First-principles data

At the HSE level, an As dangling bond (backed by one Al, one Ga and one In) with added S near the interface of Al2O3 on As-terminated In0.5Ga0.5As(001) (0.8 Å into the In0.5Ga0.5As from interface 2, the lower As-terminated (001) face of In0.5Ga0.5As against Al2O3) (remark: one site in one model; the defect moves or rebonds away from this site; the site was built around H, so may be tight; a lower structure may be missing; the passivant also bonds to other atoms; a nearby site is lower; a lower state of another sort isn't counted; not checked against measurements) shows an energy gain on capture of a neutral S atom from vacuum (Fermi level at the centre of the In<sub>0.5</sub>Ga<sub>0.5</sub>As gap, positive if exothermic) of 3.23 eV.
At the r²SCAN level, an O vacancy with added S near the interface of amorphous HfO2 on amorphous InGaZn4O7 (0.2 Å into the amorphous HfO2 from interface 1) (remark: one site in one model; the defect moves or rebonds away from this site; a lower structure may be missing; includes a wider rearrangement of the stack; its depth differs with its charge; not checked against measurements) shows a detachment energy of sulfur as a free atom when the Fermi level lies at the conduction band edge of amorphous InGaZn<sub>4</sub>O<sub>7</sub> of 1.41 eV.
According to r²SCAN, an O vacancy with added S near the interface of SiO<sub>2</sub> on the (001) surface of Si (model 2) (0.8 Å deep in Si, measured from interface 1) (remark: one site in one model; not checked against measurements) has a binding energy E<sub>b</sub> referenced to an isolated S atom, positive for a bound state, with the defect charge unchanged at 0 of 4.18 eV, a BE relative to gas-phase atomic S (E<sub>F</sub> − E<sub>V</sub> = 0 in Si, positive = favorable binding) of 4.18 eV, a binding energy relative to an isolated S atom with the Fermi level at Si midgap (positive = bound) of 4.18 eV and a binding energy relative to an isolated S atom with the Fermi level at the Si conduction band minimum (positive = bound) of 4.18 eV.
At the r²SCAN level, a C dangling bond (backed by three C, a C on a Si site of the top layer) with added S near the interface of SiO2 on the polar faces of 4H-SiC (model 4) (interface 1 (SiO<sub>2</sub> on the silicon face, (0001), of 4H-SiC), 1.1 Å into the 4H-SiC) (remark: one site in one model; the site was built around H, so may be tight; a lower structure may be missing; a nearby site is lower; a lower state of another sort isn't counted; its depth differs with its charge; not checked against measurements) shows a binding energy E<sub>b</sub> referenced to an isolated S atom, positive for a bound state, with the defect charge unchanged at +1 of 1.02 eV.
According to r²SCAN, O-deficient site (V_O) with added S close to the a-SiO<sub>2</sub>/a-InGaZnO<sub>4</sub> interface (in the amorphous SiO<sub>2</sub>, 5.6 Å away from interface 1) (remark: one site in one model; a lower state of another sort isn't counted; not checked against measurements) has an E<sub>b</sub>(S) at E<sub>F</sub> = midgap of a-InGaZnO<sub>4</sub> (vs. free S atom, E<sub>b</sub> > 0 means bound) of 2.05 eV and a detachment energy of sulfur as a free atom when the Fermi level lies at the conduction band edge of amorphous InGaZnO<sub>4</sub> of 2.81 eV.